DFT results

compound, system, method, remark, result
surface reaction SiH4(ad) → SiH3(ad) + H(ad) on the Si termination of C54-TiSi2(111) in the presence of 10.3 preadsorbed Cl atoms per nm², 1.36 nm² cell, harmonic transition-state theory on RPBE//rev-vdW-DF2, "the surface itself rearranges; the layer rearranges into a lower form than its reference; the layer has a lower arrangement that the search missed; counts from the reactant's rearranged layer; the top may be too high, as its layer is in a higher form than the reactant's; may include a further rebuilding of the surface; the reactant is unbound in this method, so this means little", base-10 logarithm of the forward reaction rate constant in s⁻¹ at 200 °C -9.4; base-10 logarithm of the forward reaction rate constant in s⁻¹ at 300 °C -6.0; base-10 logarithm of the forward reaction rate constant in s⁻¹ at 400 °C -3.5
CH2C(O)CHC(CH2)O(a) → CH2C(O)CHC(CH)O(a) + H(a) on the Rh(100) facet, -, harmonic transition-state theory on rev-vdW-DF2, this method missed its lab check on barriers, "base-10 logarithm of the forward reaction rate constant in s⁻¹ at 200 °C 6.3; base-10 logarithm of the forward reaction rate constant in s⁻¹ at 300 °C 7.6; base-10 logarithm of the forward reaction rate constant in s⁻¹ at 400 °C 8.4; log10 of the site-normalized backward rate constant in s⁻¹ at unit coverages, 300 °C 8.1"
Pt(CH2CHCH2)* + H* -> Pt* + CH3CHCH2* on platinum(111), -, harmonic transition-state theory on RPBE//rev-vdW-DF2, "the saddle is only one stage's, and another may be higher; DFT didn't follow the whole path", "log10 of the site-normalized forward rate constant in s⁻¹ at unit coverages, 200 °C 1.3; log10 of the site-normalized forward rate constant in s⁻¹ at unit coverages, 300 °C 3.3; log10 of the site-normalized forward rate constant in s⁻¹ at unit coverages, 400 °C 4.7; log10 of the site-normalized backward rate constant in s⁻¹ at unit coverages, 300 °C 8.4"
reaction Ru(Me-amd)2(CO)2* + O* → Ru(Me-amd)2(CO)* + CO2* on Ru(0001) precovered with 5.0 O per nm², "1.59 nm² cell, Me-amd: N,N'-dimethylacetamidinate", harmonic transition-state theory on RPBE//rev-vdW-DF2, "the barrier may be far too high, as the path may not begin at the reactant's lowest pose; a lower path, on which other bonds change too, may exist; the barrier may be too low, as DFT didn't follow the whole path; DFT didn't follow the whole path; may be too fast, as any rise to the separated fragments isn't counted", "log10 of the site-normalized forward rate constant in s⁻¹ at unit coverages, 200 °C -6.7; log10 of the site-normalized forward rate constant in s⁻¹ at unit coverages, 300 °C -2.9; log10 of the site-normalized forward rate constant in s⁻¹ at unit coverages, 400 °C -0.3"
reaction Si3H8* → SiH3SiH2* + SiH3* on Ni-terminated δ-Ni2Si(100) (axes b < a < c) precovered with 2.9 PF3 per nm², 1.05 nm² cell, harmonic transition-state theory on RPBE//rev-vdW-DF2, "the layer rearranges into a higher form than its reference, and a lower one may exist; an adsorbate has partly split; it may split as it lands; the barrier may be too low, as DFT didn't follow the whole path", base-10 logarithm of the forward reaction rate constant in s⁻¹ at 200 °C 9.3; base-10 logarithm of the forward reaction rate constant in s⁻¹ at 300 °C 9.8; base-10 logarithm of the forward reaction rate constant in s⁻¹ at 400 °C 10.2
dissociation of adsorbed CH3OH into adsorbed CH2OH and H on CH2CHCHCH2-precovered Mo(110) (1.8 CH2CHCHCH2 per nm²), 1.12 nm² cell, harmonic transition-state theory on r2SCAN+rVV10//rev-vdW-DF2, the same calculation in rev-vdW-DF2 missed its lab check on clean surfaces' barriers; the layer has a lower arrangement that the search missed, "base-10 logarithm of the forward reaction rate constant in s⁻¹ at 200 °C 5.6; base-10 logarithm of the forward reaction rate constant in s⁻¹ at 300 °C 6.7; base-10 logarithm of the forward reaction rate constant in s⁻¹ at 400 °C 7.5; log10 of the site-normalized backward rate constant in s⁻¹ at unit coverages, 300 °C -1.6"
reaction Al(N(CH3)2)(CH3O)* → Al(N(CH3)2)* + CH3O* on Al-terminated D023-ZrAl3(110), -, harmonic transition-state theory on optB88-vdW//rev-vdW-DF2, the same calculation in rev-vdW-DF2 missed its lab check on barriers, "base-10 logarithm of the forward reaction rate constant in s⁻¹ at 200 °C 4.9; base-10 logarithm of the forward reaction rate constant in s⁻¹ at 300 °C 6.4; base-10 logarithm of the forward reaction rate constant in s⁻¹ at 400 °C 7.4; log10 of the site-normalized backward rate constant in s⁻¹ at unit coverages, 300 °C 8.0"
the reaction ZrCpCl3* + SiH3* → ZrCpCl2* + SiH3Cl* on Si-terminated ZrSi2(021) (axes c < a < b), -, harmonic transition-state theory on optB88-vdW//rev-vdW-DF2, the same calculation in rev-vdW-DF2 missed its lab check on barriers, "log10 of the site-normalized forward rate constant in s⁻¹ at unit coverages, 200 °C 0.3; log10 of the site-normalized forward rate constant in s⁻¹ at unit coverages, 300 °C 2.4; log10 of the site-normalized forward rate constant in s⁻¹ at unit coverages, 400 °C 3.9; log10 of the site-normalized backward rate constant in s⁻¹ at unit coverages, 300 °C 7.1"
dissociation of adsorbed CH3CH(CH3)OH into adsorbed CH3CH(CH3)O and H on CO-precovered Ir(111) (7.8 CO per nm²), 1.03 nm² cell, harmonic transition-state theory on optB88-vdW//rev-vdW-DF2, "the same calculation in rev-vdW-DF2 missed its lab check on clean surfaces' barriers; the layer rearranges into a higher form than its reference, and a lower one may exist; may be too fast, as any rise to the separated fragments isn't counted", base-10 logarithm of the forward reaction rate constant in s⁻¹ at 200 °C 5.6; base-10 logarithm of the forward reaction rate constant in s⁻¹ at 300 °C 6.8; base-10 logarithm of the forward reaction rate constant in s⁻¹ at 400 °C 7.7
the reaction Si2H6* → SiH3SiH2* + H* on Si-terminated CoSi2(111) precovered with 3.4 acac per nm², "1.49 nm² cell, acac: acetylacetonate", harmonic transition-state theory on optB88-vdW//rev-vdW-DF2, "the same calculation in rev-vdW-DF2 missed its lab check on clean surfaces' barriers; the layer has a lower arrangement that the search missed; the surface itself rearranges; the layer rearranges into a higher form than its reference, and a lower one may exist", "base-10 logarithm of the forward reaction rate constant in s⁻¹ at 200 °C -5.8; base-10 logarithm of the forward reaction rate constant in s⁻¹ at 300 °C -3.0; base-10 logarithm of the forward reaction rate constant in s⁻¹ at 400 °C -1.0; log10 of the reactive sticking probability at 300 °C, assuming no blocking by the layer -14.8"
the reaction EtCpH* → (EtCp)* + H* on Si-terminated NiSi2(111) precovered with 13.0 Si per nm², "1.15 nm² cell, EtCpH: 1-ethylcyclopentadiene", harmonic transition-state theory on rev-vdW-DF2, "this method missed its lab check on clean surfaces' barriers; the surface itself rearranges; the barrier may be too high, as the path starts above the reactants' lowest state", base-10 logarithm of the forward reaction rate constant in s⁻¹ at 200 °C 0.8; base-10 logarithm of the forward reaction rate constant in s⁻¹ at 300 °C 3.2; base-10 logarithm of the forward reaction rate constant in s⁻¹ at 400 °C 4.9
elementary step *SiClF2 → *SiF2 + *Cl on tetragonal-phase MoSi2(110) with mixed Mo/Si termination, -, harmonic transition-state theory on RPBE//rev-vdW-DF2, -, "base-10 logarithm of the forward reaction rate constant in s⁻¹ at 200 °C 12.3; base-10 logarithm of the forward reaction rate constant in s⁻¹ at 300 °C 12.4; base-10 logarithm of the forward reaction rate constant in s⁻¹ at 400 °C 12.5; log10 of the site-normalized backward rate constant in s⁻¹ at unit coverages, 300 °C 11.3"
surface step Hf(NH)F* + H* → Hf(NH)* + HF* on the Hf/N-terminated (100) face of HfN, -, harmonic transition-state theory on optB88-vdW//rev-vdW-DF2, "the same calculation in rev-vdW-DF2 missed its lab check on barriers; freeing the products takes more than this barrier; the path's real top is probably higher; a lower minimum lies just before the saddle; only an estimate, as no saddle converged; a reactant or product has no intact minimum", "log10 of the site-normalized forward rate constant in s⁻¹ at unit coverages, 200 °C -19.5; log10 of the site-normalized forward rate constant in s⁻¹ at unit coverages, 300 °C -13.7; log10 of the site-normalized forward rate constant in s⁻¹ at unit coverages, 400 °C -9.7"
decomposition of adsorbed Al(C2H5)F2 to adsorbed AlF2 and adsorbed C2H5 on Al/Ru-terminated RuAl(110), -, harmonic transition-state theory on r2SCAN+rVV10//rev-vdW-DF2, the same calculation in rev-vdW-DF2 missed its lab check on barriers; the slab's lower magnetic state isn't used, "base-10 logarithm of the forward reaction rate constant in s⁻¹ at 200 °C 12.0; base-10 logarithm of the forward reaction rate constant in s⁻¹ at 300 °C 12.1; base-10 logarithm of the forward reaction rate constant in s⁻¹ at 400 °C 12.3; log10 of the site-normalized backward rate constant in s⁻¹ at unit coverages, 300 °C 9.6; log₁₀ of the surface reaction probability per collision from the gas phase at 300 °C 0.0"
reaction AlH3(N(CH3)3)* → AlH2(N(CH3)3)* + H* on Al-terminated Al3Ti(110) precovered with 17.9 Ti per nm², 1.4 nm² cell, harmonic transition-state theory on optB88-vdW//rev-vdW-DF2, "the same calculation in rev-vdW-DF2 missed its lab check on clean surfaces' barriers; the program warned about an electronic state; an adsorbed state may be short-lived; it may split as it lands; the surface itself rearranges; may be too fast, as any rise to the separated fragments isn't counted", base-10 logarithm of the forward reaction rate constant in s⁻¹ at 200 °C 13.0; base-10 logarithm of the forward reaction rate constant in s⁻¹ at 300 °C 13.1; base-10 logarithm of the forward reaction rate constant in s⁻¹ at 400 °C 13.1
splitting of adsorbed CH3I into adsorbed CH3 and one iodine adatom on the silicon-terminated (210) face of HfSi (axis lengths b < c < a), -, harmonic transition-state theory on rev-vdW-DF2, this method missed its lab check on barriers, "base-10 logarithm of the forward reaction rate constant in s⁻¹ at 200 °C 6.4; base-10 logarithm of the forward reaction rate constant in s⁻¹ at 300 °C 7.5; base-10 logarithm of the forward reaction rate constant in s⁻¹ at 400 °C 8.2; log10 of the site-normalized backward rate constant in s⁻¹ at unit coverages, 300 °C -0.5; log₁₀ of the surface reaction probability per collision from the gas phase at 300 °C -0.1"
the reaction SiF2I2* → SiFI2* + F* on Si-terminated Mo5Si3(110), -, harmonic transition-state theory on r2SCAN+rVV10//rev-vdW-DF2, "the same calculation in rev-vdW-DF2 missed its lab check on barriers; the path may rise further; only an estimate, as no saddle converged", "base-10 logarithm of the forward reaction rate constant in s⁻¹ at 200 °C 10.7; base-10 logarithm of the forward reaction rate constant in s⁻¹ at 300 °C 11.0; base-10 logarithm of the forward reaction rate constant in s⁻¹ at 400 °C 11.2; log10 of the site-normalized backward rate constant in s⁻¹ at unit coverages, 300 °C 4.5; log₁₀ of the surface reaction probability per collision from the gas phase at 300 °C -1.2"
the reaction MoCp2* → Mo(Cp)* + (Cp)* on Mo/N-terminated β-Mo2N(001), -, harmonic transition-state theory on rev-vdW-DF2, "this method missed its lab check on barriers; an adsorbate's ring lies on the surface, and has nearly left its metal", base-10 logarithm of the forward reaction rate constant in s⁻¹ at 200 °C 9.0; base-10 logarithm of the forward reaction rate constant in s⁻¹ at 300 °C 9.9; base-10 logarithm of the forward reaction rate constant in s⁻¹ at 400 °C 10.6
reaction Cu(acac)2* → Cu(acac)* + acac* on Al/Cu-terminated η2-CuAl(001) (axes b < c < a), acac: acetylacetonate, harmonic transition-state theory on optB88-vdW//rev-vdW-DF2, the same calculation in rev-vdW-DF2 missed its lab check on barriers; it probably has a faster way to split, "base-10 logarithm of the forward reaction rate constant in s⁻¹ at 200 °C 9.8; base-10 logarithm of the forward reaction rate constant in s⁻¹ at 300 °C 10.3; base-10 logarithm of the forward reaction rate constant in s⁻¹ at 400 °C 10.7; log10 of the site-normalized backward rate constant in s⁻¹ at unit coverages, 300 °C 1.7; log₁₀ of the surface reaction probability per collision from the gas phase at 300 °C 0.0"
the reaction Si3H8* → SiH3SiH2* + SiH3* on Si-terminated TaSi2(10-12) precovered with 7.9 CH3 per nm², 1.53 nm² cell, harmonic transition-state theory on optB88-vdW//rev-vdW-DF2, "the same calculation in rev-vdW-DF2 missed its lab check on clean surfaces' barriers; the surface itself rearranges; the layer rearranges into a lower form than its reference; an adsorbed state may be short-lived; it may split as it lands; the layer has a lower arrangement that the search missed; counts from the reactant's rearranged layer; the top may be too high, as its layer is in a higher form than the reactant's; further bonds break past the saddle", base-10 logarithm of the forward reaction rate constant in s⁻¹ at 200 °C -3.3; base-10 logarithm of the forward reaction rate constant in s⁻¹ at 300 °C -1.0; base-10 logarithm of the forward reaction rate constant in s⁻¹ at 400 °C 0.6
elementary step Al(CH3)3* → Al(CH3)2* + CH3* over the Al termination of Al3Ta(110) in the presence of preadsorbed iodine (5.7 atoms/nm²), 1.4 nm² cell, harmonic transition-state theory on optB88-vdW//rev-vdW-DF2, "the same calculation in rev-vdW-DF2 missed its lab check on clean surfaces' barriers; the layer rearranges into a higher form than its reference, and a lower one may exist; it may split as it lands; only an estimate, as no saddle converged", base-10 logarithm of the forward reaction rate constant in s⁻¹ at 200 °C 9.0; base-10 logarithm of the forward reaction rate constant in s⁻¹ at 300 °C 9.7; base-10 logarithm of the forward reaction rate constant in s⁻¹ at 400 °C 10.1
reaction NiCp(NO)* → Ni(NO)* + (Cp)* on Ni/Si-terminated NiSi(111) precovered with 2.6 Si per nm², 1.16 nm² cell, harmonic transition-state theory on RPBE//rev-vdW-DF2, "an adsorbed state may be short-lived; the path may rise further; only an estimate, as no saddle converged; may be too fast, as any rise to the separated fragments isn't counted", base-10 logarithm of the forward reaction rate constant in s⁻¹ at 200 °C 3.1; base-10 logarithm of the forward reaction rate constant in s⁻¹ at 300 °C 4.9; base-10 logarithm of the forward reaction rate constant in s⁻¹ at 400 °C 6.2
CH3C(CH2)O(a) → CH3C(CH)O(a) + H(a) on the W(110) facet, -, harmonic transition-state theory on optB88-vdW//rev-vdW-DF2, the same calculation in rev-vdW-DF2 missed its lab check on barriers, "base-10 logarithm of the forward reaction rate constant in s⁻¹ at 200 °C 9.4; base-10 logarithm of the forward reaction rate constant in s⁻¹ at 300 °C 10.1; base-10 logarithm of the forward reaction rate constant in s⁻¹ at 400 °C 10.6; log10 of the site-normalized backward rate constant in s⁻¹ at unit coverages, 300 °C 4.7"
reaction Me-amd* → CH3NC(CH3)NCH2* + H* on Al-terminated NiAl(100), "Me-amd: N,N'-dimethylacetamidinate", harmonic transition-state theory on RPBE//rev-vdW-DF2, -, "base-10 logarithm of the forward reaction rate constant in s⁻¹ at 200 °C 6.1; base-10 logarithm of the forward reaction rate constant in s⁻¹ at 300 °C 7.3; base-10 logarithm of the forward reaction rate constant in s⁻¹ at 400 °C 8.1; log10 of the site-normalized backward rate constant in s⁻¹ at unit coverages, 300 °C 2.5"
MoOCl4* → MoCl4* + O* on Si-terminated Mo3Si(110) with 8.9 Si/nm² preadsorbed, 1.35 nm² cell, harmonic transition-state theory on optB88-vdW//rev-vdW-DF2, "the same calculation in rev-vdW-DF2 missed its lab check on clean surfaces' barriers; an adsorbed state may be short-lived; it may split as it lands; the surface itself rearranges; only an estimate, as no saddle converged; may be too fast, as any rise to the separated fragments isn't counted", base-10 logarithm of the forward reaction rate constant in s⁻¹ at 200 °C -1.0; base-10 logarithm of the forward reaction rate constant in s⁻¹ at 300 °C 1.5; base-10 logarithm of the forward reaction rate constant in s⁻¹ at 400 °C 3.3
decomposition of WOCl4* to WCl4* + O* over silicon-terminated tetragonal WSi2(112) with preadsorbed iodine (5.6 atoms/nm²), 1.24 nm² cell, harmonic transition-state theory on optB88-vdW//rev-vdW-DF2, "the same calculation in rev-vdW-DF2 missed its lab check on clean surfaces' barriers; the surface itself rearranges; the layer rearranges into a higher form than its reference, and a lower one may exist; the layer has a lower arrangement that the search missed; the barrier may be too high, as the path starts above the reactants' lowest state; may include a further rebuilding of the surface; may be too fast, as any rise to the separated fragments isn't counted", base-10 logarithm of the forward reaction rate constant in s⁻¹ at 200 °C 0.4; base-10 logarithm of the forward reaction rate constant in s⁻¹ at 300 °C 2.6; base-10 logarithm of the forward reaction rate constant in s⁻¹ at 400 °C 4.0
Co(CO)4* + O* -> Co(CO)3* + CO2* on Co (0001), -, harmonic transition-state theory on rev-vdW-DF2, "this method missed its lab check on barriers; a ligand is bound by another atom than usual; a lower path, on which other bonds change too, may exist; only an estimate, as no saddle converged", "log10 of the site-normalized forward rate constant in s⁻¹ at unit coverages, 200 °C -9.6; log10 of the site-normalized forward rate constant in s⁻¹ at unit coverages, 300 °C -5.7; log10 of the site-normalized forward rate constant in s⁻¹ at unit coverages, 400 °C -2.9; log10 of the site-normalized backward rate constant in s⁻¹ at unit coverages, 300 °C 1.3"
the reaction dmap* + CH3CH2OH* → Hdmap* + CH3CH2O* on Ni(111), "Hdmap: 1-dimethylamino-2-propanol, dmap: 1-dimethylamino-2-propoxide", harmonic transition-state theory on optB88-vdW//rev-vdW-DF2, the same calculation in rev-vdW-DF2 missed its lab check on barriers; the saddle has no imaginary mode on a rigid slab, "log10 of the site-normalized forward rate constant in s⁻¹ at unit coverages, 200 °C 8.1; log10 of the site-normalized forward rate constant in s⁻¹ at unit coverages, 300 °C 8.7; log10 of the site-normalized forward rate constant in s⁻¹ at unit coverages, 400 °C 9.1; log10 of the site-normalized backward rate constant in s⁻¹ at unit coverages, 300 °C 10.1"
the reaction SiH3Cl* → SiH2Cl* + H* on Si-terminated IrSi(011) (axes b < a < c) precovered with 8.9 Cl per nm², 1.57 nm² cell, harmonic transition-state theory on r2SCAN+rVV10//rev-vdW-DF2, the same calculation in rev-vdW-DF2 missed its lab check on clean surfaces' barriers; the saddle has no imaginary mode on a rigid slab; DFT didn't follow the whole path, base-10 logarithm of the forward reaction rate constant in s⁻¹ at 200 °C 4.7; base-10 logarithm of the forward reaction rate constant in s⁻¹ at 300 °C 5.7; base-10 logarithm of the forward reaction rate constant in s⁻¹ at 400 °C 6.5
splitting of surface-bound NH3 into surface-bound NH2 and H on the Al/Co-terminated (110) face of CoAl already carrying 3.3 adsorbed iodine atoms per square nanometer, 0.91 nm² cell, harmonic transition-state theory on RPBE//rev-vdW-DF2, -, "base-10 logarithm of the forward reaction rate constant in s⁻¹ at 200 °C 3.1; base-10 logarithm of the forward reaction rate constant in s⁻¹ at 300 °C 4.8; base-10 logarithm of the forward reaction rate constant in s⁻¹ at 400 °C 5.9; log10 of the site-normalized backward rate constant in s⁻¹ at unit coverages, 300 °C 0.9"
the reaction CHC* → C2* + H* on Al/Cu-terminated θ-CuAl2(101), -, harmonic transition-state theory on rev-vdW-DF2, this method missed its lab check on barriers; the surface itself rearranges, "base-10 logarithm of the forward reaction rate constant in s⁻¹ at 200 °C -0.6; base-10 logarithm of the forward reaction rate constant in s⁻¹ at 300 °C 1.8; base-10 logarithm of the forward reaction rate constant in s⁻¹ at 400 °C 3.5; log10 of the site-normalized backward rate constant in s⁻¹ at unit coverages, 300 °C 5.0"